Simulation summary

Y3Sc3FeSbP in Pm, monoclinic; PBEsol; density of states within about 0.4 eV of the Fermi energy 0.998 states/eV per atom; mixing enthalpy with respect to Amm2 Y3Sc3FeSb2 and Amm2 Y3Sc3FeP2 7.997 meV/atom
IrCo3 in P-6m2, hexagonal; LDA; density of states within about 0.4 eV of the Fermi energy 1.252 states/eV per atom; electron spin polarization in an energy window around EF -6.64 %; highest spin magnetic moment among all atomic sites 1.611 Bohr magnetons
TaWS4 in P-6m2, neutral W vacancy, 24-atom cell; r2SCAN; density of states within about 0.4 eV of the Fermi energy 0.607 states/eV per atom
SrAg2Ge2 in I4/mmm, tetragonal, point defect Ba_Sr, 1 in 5; WC; density of states within about 0.4 eV of the Fermi energy 0.334 states/eV per atom
B2 RuAl; r2SCAN; density of states within about 0.4 eV of the Fermi energy 0.703 states/eV per atom
PbRuO4 in P-421m, tetragonal; PBE; density of states within about 0.4 eV of the Fermi energy 0.458 states/eV per atom
HfSeTe in P3m1, As substituting for Se, 1 in 9; PBEsol; density of states within about 0.4 eV of the Fermi energy 0.221 states/eV per atom
GeSi2C2Sn in Cm, monoclinic; r²SCAN+D3(BJ)-ATM; density of states within about 0.4 eV of the Fermi energy 0.204 states/eV per atom